Computed values

Within HISS, oxygen vacancy (V_O) close to the interface between amorphous Al2O3 and amorphous InGaZnO4 (layer: amorphous InGaZnO4, distance from interface 2: 5.1 Å, bonded atoms: 2 In + 2 Zn) (remark: one site in one model; shallow levels aren't counted; includes a wider rearrangement of the stack; a lower structure may be missing) is found to have a stable charge state at the VBM of amorphous InGaZnO4 of 2 e and a stable charge state at the CBM of amorphous InGaZnO4 of 0.00 e.
O vacancy with added N near the amorphous SiO2/amorphous InGaZnO4 interface (model 2) (0.5 Å deep in a-InGaZnO4, measured from interface 2) was studied in HISS (remark: one site in one model; shallow levels aren't counted; includes a wider rearrangement of the stack), where its stable charge state at the VBM of amorphous InGaZnO4 equals 3 e and its stable charge state at the CBM of amorphous InGaZnO4 equals -1 e.